Calculations on Mg2AuAl3 in R-3m with DFT-r2SCAN yield a ρ_calc of 5.04 g/cm^3, a decomposition energy (negative if stable) of 72 meV atom⁻¹, a cohesive energy per atom of 3.14 eV/atom and a density of states at the Fermi level of 0.38 per eV per atom.
Calculations on beryllium titanate in Cc, #9 with DFT-r2SCAN yield a ρ_calc of 2.96 g/cm^3 and a cohesive energy per atom of 6.47 eV/atom.